DFT results

Compound; Space group; System; Method; Remark; Result; observed
orthorhombic Ba2Pd3AuIn4; C222, orthorhombic; lanthanum-on-barium substitution, 1 in 6; DFT (PBEsol); -; DOS within ~0.4 eV of EF 0.599 states/eV per atom; -
monoclinic Na2In2SiS6; Cc, monoclinic; neutral sulfur self-interstitial, 44-atom cell, from the pure elements; rev-vdW-DF2; doubtful: it includes the strain energy of another functional's geometry; ΔEf 0.7 eV; -
monoclinic TiCu2Al3; Pm, monoclinic; -; r2SCAN meta-GGA; -; "unit-cell parameter a 4.229 Å; lattice parameter b 2.990 Å; length of lattice vector c 6.898 Å"; -
Pt2Ni3; I4/mmm; Ga substituting for Pt, 1 in 10; DFT-LDA; -; "DOS within ~0.4 eV of EF 1.587 states/eV per atom; spin polarization near EF -37.17 %; net spin magnetic moment per cell 9.879 μ_B; largest atomic spin magnetic moment 0.629 μ_B"; -
hexagonal Zr5Sn3P; P63/mcm, hexagonal; -; SG4; -; DOS within ~0.4 eV of EF 0.528 states/eV per atom; -
trigonal Mg3Hg2ZnTe6; P3m1, trigonal; gallium-on-magnesium substitution (site 3 of 3), 1 in 9; r2SCAN meta-GGA; -; "unit-cell parameter a 4.571 Å; length of lattice vector c 22.24 Å; average bond length at the dopant site (4 nearest neighbors) 2.766 Å; change in average atomic volume 0.237 %"; -
tetragonal Fe5Pt4Pd; P4/mmm, tetragonal; -; PET-OMat-S (machine-learned potential); -; formation enthalpy -0.2 eV/atom; -
monoclinic SnPtS3Te; Cm, monoclinic; -; r2SCAN meta-GGA; -; DOS within ~0.4 eV of EF 0.126 states/eV per atom; -
tetragonal HfTa5Mo4; P4/mmm, tetragonal; (110) surface plane, 6.8 Å film; HSE12; -; WF 4.7 eV; -
TbB6; Pm-3m; (111) surface, 9.4 Å film; DFT (PBEsol); -; WF 4.5 eV; TbB6 (Pm-3m): work function = 3.26 eV (thermionic emission)
monoclinic Sr3Pd2As3; P21/m, monoclinic; neutral palladium monovacancy, 32-atom cell, from the pure elements; optB88-vdW; doubtful: it includes the strain energy of another functional's geometry; ΔEf 0.8 eV; -
BaScP2O8; P-3m1; neutral Li interstitial, 36-atom cell, from the pure elements; r2SCAN meta-GGA; -; ΔEf -4.8 eV; -
tetragonal ordered Hf0.5Ti1.5CN; P4mm, tetragonal; manganese-on-titanium substitution (site 1 of 3), 1 in 12; r2SCAN meta-GGA; -; "unit-cell parameter a 3.111 Å; length of lattice vector c 8.696 Å; average bond length at the dopant site (6 nearest neighbors) 2.249 Å; change in average atomic volume 0.553 %"; -
monoclinic ZrAl8B18; C2/c, monoclinic; middle pair; r2SCAN meta-GGA; -; d_min(Zr–Zr) 4.549 Å; -
triclinic ordered Sn0.5Ge0.4375Si0.0625; P1, triclinic; phosphorus-on-germanium substitution (site 6 of 7), 1 in 14; DFT (PBEsol); -; ΔE_sub 0.4 eV; -
FeCuSb2Te2; Pmc21; -; PET-OMat-S (machine-learned potential); not the ground state; bulk modulus K 44 GPa; -